First-principles data

| Compound | Space group | Case | Theory | Averaged surface energy E_surf [J/m2] | Mean tensile surface stress τ (in-plane average) [N/m] |
|---|---|---|---|---|---|
| La6N3SeS2(100) surface | C2/m | La-terminated, with NS beneath and, on the other side, La-terminated, with NSe beneath | r2SCAN meta-GGA | 0.61 | 1.5 |